DFT results

DFT-r2SCAN gives rhombohedral HgCd2O3 (space group R-3m) an E_form of -0.98 eV per atom.
DFT-r2SCAN predicts that Li2Pr2Cu15 (space group R-3m) has an E_form of -0.10 eV per atom.